Computed values

formula  space group  case  functional  remark  result
bixbyite indium(III) oxide  -  Hf–O defect pair (Hf_In–Oᵢ), most favourable atomic arrangement for each defect charge  HSE  not checked against measurements  ΔE_f (q = +1, E_F = E_VBM) at a hydrostatic volume change ΔV/V_0 = -1.5% 109 meV; ΔE_f (q = +1, E_F = E_VBM) at a hydrostatic volume change ΔV/V_0 = +1.5% -103 meV; formation energy shift for q = +1 at E_F = E_V under -2% in-plane biaxial strain on (001), energetically preferred orientation 131 meV; formation energy shift for q = +1 at E_F = E_V under +2% in-plane biaxial strain on (001), energetically preferred orientation -141 meV; formation energy at -1% strain under [110] uniaxial stress relative to the unstrained crystal, charge state +1, energetically most favourable orientation, Fermi level at the valence band maximum 11 meV; formation energy at +1% strain under [110] uniaxial stress relative to the unstrained crystal, charge state +1, energetically most favourable orientation, Fermi level at the valence band maximum -47 meV
monoclinic ZrO2  P21/c  Ta on Zr's site next to interstitial H, in its lowest form at each charge  HSE  the pair may not be bound; not checked against measurements  ΔE_f (q = +2, E_F = E_VBM) at a hydrostatic volume change ΔV/V_0 = -1.5% -70 meV; ΔE_f (q = +2, E_F = E_VBM) at a hydrostatic volume change ΔV/V_0 = +1.5% 27 meV; change in defect formation energy at -2% biaxial strain in the (001) plane for charge state +2, with the Fermi level at the VBM -224 meV; change in defect formation energy at +2% biaxial strain in the (001) plane for charge state +2, with the Fermi level at the VBM 96 meV; ΔE^f (q = +2, E_F = E_v, σ ∥ [100], ε = -1%) -78 meV; ΔE^f (q = +2, E_F = E_v, σ ∥ [100], ε = +1%) 69 meV
cubic yttria  Ia3̄  Si–vacancy defect pair (SiY–VY), most favourable atomic arrangement for each defect charge  HSE  not checked against measurements  ΔE_f (q = -2, E_F = E_VBM) at a hydrostatic volume change ΔV/V_0 = -1.5% -53 meV; ΔE_f (q = -2, E_F = E_VBM) at a hydrostatic volume change ΔV/V_0 = +1.5% 27 meV; formation energy shift for q = -2 at E_F = E_V under -2% in-plane biaxial strain on (001), energetically preferred orientation -344 meV; formation energy shift for q = -2 at E_F = E_V under +2% in-plane biaxial strain on (001), energetically preferred orientation -341 meV; formation energy at -1% strain under [110] uniaxial stress relative to the unstrained crystal, charge state -2, energetically most favourable orientation, Fermi level at the valence band maximum -71 meV; formation energy at +1% strain under [110] uniaxial stress relative to the unstrained crystal, charge state -2, energetically most favourable orientation, Fermi level at the valence band maximum -61 meV
beta-gallium(III) oxide  C2/m  Be–Li defect pair (Be_Ga–Liᵢ), most favourable atomic arrangement for each defect charge  HSE  not checked against measurements  change in defect formation energy at -1.5% volumetric strain under hydrostatic deformation, charge state 0 15 meV; change in defect formation energy at +1.5% volumetric strain under hydrostatic deformation, charge state 0 -16 meV; strain-induced shift in formation energy under -2% in-plane biaxial strain on (001), charge state q = 0 -16 meV; strain-induced shift in formation energy under +2% in-plane biaxial strain on (001), charge state q = 0 6 meV; strain-induced shift in formation energy for charge state q = 0, uniaxial stress along [100], ε = -1% 87 meV; strain-induced shift in formation energy for charge state q = 0, uniaxial stress along [100], ε = +1% -89 meV
wurtzite gallium(III) nitride  -  Mn–P defect pair (MnGa–PN), most favourable atomic arrangement for each defect charge  HSE  not checked against measurements  ΔE_f (q = +2, E_F = E_VBM) at a hydrostatic volume change ΔV/V_0 = -1.5% 235 meV; ΔE_f (q = +2, E_F = E_VBM) at a hydrostatic volume change ΔV/V_0 = +1.5% -230 meV; change in defect formation energy at -2% biaxial strain in the (001) plane for charge state +2, with the Fermi level at the VBM 639 meV; change in defect formation energy at +2% biaxial strain in the (001) plane for charge state +2, with the Fermi level at the VBM -351 meV; formation energy at -1% strain under [100] uniaxial stress relative to the unstrained crystal, charge state +2, energetically most favourable orientation, Fermi level at the valence band maximum 181 meV; formation energy at +1% strain under [100] uniaxial stress relative to the unstrained crystal, charge state +2, energetically most favourable orientation, Fermi level at the valence band maximum -36 meV
monoclinic HfO2  P21/c  La on Hf's site next to Ta on Hf's site, in its lowest form at each charge  HSE  the supercell may bias an open shell's anisotropy; not checked against measurements  ΔE_f (q = +1, E_F = E_VBM) at a hydrostatic volume change ΔV/V_0 = -1.5% 191 meV; ΔE_f (q = +1, E_F = E_VBM) at a hydrostatic volume change ΔV/V_0 = +1.5% -240 meV; change in defect formation energy at -2% biaxial strain in the (001) plane for charge state +1, with the Fermi level at the VBM 208 meV; change in defect formation energy at +2% biaxial strain in the (001) plane for charge state +1, with the Fermi level at the VBM -299 meV; ΔE^f (q = +1, E_F = E_v, σ ∥ [100], ε = -1%) -9 meV; ΔE^f (q = +1, E_F = E_v, σ ∥ [100], ε = +1%) -3 meV
3C-silicon carbide  -  B–vacancy defect pair (BSi–VSi), most favourable atomic arrangement for each defect charge  HSE  the spin is unsure; the pair may not be bound; not checked against measurements  ΔE_f (q = -2, E_F = E_VBM) at a hydrostatic volume change ΔV/V_0 = -1.5% -83 meV; ΔE_f (q = -2, E_F = E_VBM) at a hydrostatic volume change ΔV/V_0 = +1.5% 64 meV; formation energy shift for q = -2 at E_F = E_V under -2% in-plane biaxial strain on (001), energetically preferred orientation -412 meV; formation energy shift for q = -2 at E_F = E_V under +2% in-plane biaxial strain on (001), energetically preferred orientation -298 meV; formation energy at -1% strain under [110] uniaxial stress relative to the unstrained crystal, charge state -2, energetically most favourable orientation, Fermi level at the valence band maximum -206 meV; formation energy at +1% strain under [110] uniaxial stress relative to the unstrained crystal, charge state -2, energetically most favourable orientation, Fermi level at the valence band maximum -88 meV
quartz (silicon dioxide)  P3₂21  C–N defect pair (CSi–NO), most favourable atomic arrangement for each defect charge  HSE  not checked against measurements  ΔE_f (q = -1, E_F = E_VBM) at a hydrostatic volume change ΔV/V_0 = -1.5% -80 meV; ΔE_f (q = -1, E_F = E_VBM) at a hydrostatic volume change ΔV/V_0 = +1.5% 77 meV; change in defect formation energy at -2% biaxial strain in the (001) plane for charge state -1, with the Fermi level at the VBM -175 meV; change in defect formation energy at +2% biaxial strain in the (001) plane for charge state -1, with the Fermi level at the VBM 158 meV; formation energy at -1% strain under [100] uniaxial stress relative to the unstrained crystal, charge state -1, energetically most favourable orientation, Fermi level at the valence band maximum -53 meV; formation energy at +1% strain under [100] uniaxial stress relative to the unstrained crystal, charge state -1, energetically most favourable orientation, Fermi level at the valence band maximum 7 meV
alpha-aluminum oxide  -  Ge–Mg defect pair (GeAl–MgAl), most favourable atomic arrangement for each defect charge  HSE  the supercell may bias an open shell's anisotropy; not checked against measurements  ΔE_f (q = +1, E_F = E_VBM) at a hydrostatic volume change ΔV/V_0 = -1.5% 164 meV; ΔE_f (q = +1, E_F = E_VBM) at a hydrostatic volume change ΔV/V_0 = +1.5% -162 meV; change in defect formation energy at +2% biaxial strain in the (001) plane for charge state +1, with the Fermi level at the VBM -206 meV; formation energy at -1% strain under [100] uniaxial stress relative to the unstrained crystal, charge state +1, energetically most favourable orientation, Fermi level at the valence band maximum 41 meV; formation energy at +1% strain under [100] uniaxial stress relative to the unstrained crystal, charge state +1, energetically most favourable orientation, Fermi level at the valence band maximum -46 meV
zincite (zinc(II) oxide)  -  Ag–Li defect pair (Ag_Zn–Liᵢ), most favourable atomic arrangement for each defect charge  HSE  not checked against measurements  ΔE_f (q = +1, E_F = E_VBM) at a hydrostatic volume change ΔV/V_0 = -1.5% 166 meV; ΔE_f (q = +1, E_F = E_VBM) at a hydrostatic volume change ΔV/V_0 = +1.5% -163 meV; change in defect formation energy at -2% biaxial strain in the (001) plane for charge state +1, with the Fermi level at the VBM 166 meV; change in defect formation energy at +2% biaxial strain in the (001) plane for charge state +1, with the Fermi level at the VBM -185 meV; formation energy at -1% strain under [100] uniaxial stress relative to the unstrained crystal, charge state +1, energetically most favourable orientation, Fermi level at the valence band maximum 32 meV; formation energy at +1% strain under [100] uniaxial stress relative to the unstrained crystal, charge state +1, energetically most favourable orientation, Fermi level at the valence band maximum -27 meV
B1 magnesia  -  Sc–Ti defect pair (ScMg–TiMg), most favourable atomic arrangement for each defect charge  HSE  the supercell may bias an open shell's anisotropy; not checked against measurements  ΔE_f (q = +1, E_F = E_VBM) at a hydrostatic volume change ΔV/V_0 = -1.5% 116 meV; ΔE_f (q = +1, E_F = E_VBM) at a hydrostatic volume change ΔV/V_0 = +1.5% -109 meV; formation energy shift for q = +1 at E_F = E_V under -2% in-plane biaxial strain on (001), energetically preferred orientation 283 meV; formation energy shift for q = +1 at E_F = E_V under +2% in-plane biaxial strain on (001), energetically preferred orientation -162 meV; formation energy at -1% strain under [110] uniaxial stress relative to the unstrained crystal, charge state +1, energetically most favourable orientation, Fermi level at the valence band maximum 60 meV; formation energy at +1% strain under [110] uniaxial stress relative to the unstrained crystal, charge state +1, energetically most favourable orientation, Fermi level at the valence band maximum -20 meV
sphalerite (zinc sulphide)  -  Cl–vacancy defect pair (ClS–VZn), most favourable atomic arrangement for each defect charge  HSE  not checked against measurements  ΔE_f (q = -1, E_F = E_VBM) at a hydrostatic volume change ΔV/V_0 = -1.5% -37 meV; ΔE_f (q = -1, E_F = E_VBM) at a hydrostatic volume change ΔV/V_0 = +1.5% 20 meV; change in defect formation energy at -2% biaxial strain in the (001) plane for charge state -1, with the Fermi level at the VBM -115 meV; change in defect formation energy at +2% biaxial strain in the (001) plane for charge state -1, with the Fermi level at the VBM -88 meV; ΔE^f (q = -1, E_F = E_v, σ ∥ [110], ε = -1%) -53 meV; ΔE^f (q = -1, E_F = E_v, σ ∥ [110], ε = +1%) -20 meV
zincblende cadmium telluride  -  P–H defect pair (P_Te–Hᵢ), most favourable atomic arrangement for each defect charge  HSE  not checked against measurements  change in defect formation energy at -1.5% volumetric strain under hydrostatic deformation, charge state 0 -13 meV; change in defect formation energy at +1.5% volumetric strain under hydrostatic deformation, charge state 0 10 meV; change in defect formation energy at -2% biaxial strain in the (001) plane, most favorable orientation, charge state 0 -18 meV; change in defect formation energy at +2% biaxial strain in the (001) plane, most favorable orientation, charge state 0 4 meV; formation energy at -1% strain under [110] uniaxial stress relative to the unstrained crystal, charge state 0, energetically most favourable orientation -8 meV; formation energy at +1% strain under [110] uniaxial stress relative to the unstrained crystal, charge state 0, energetically most favourable orientation -5 meV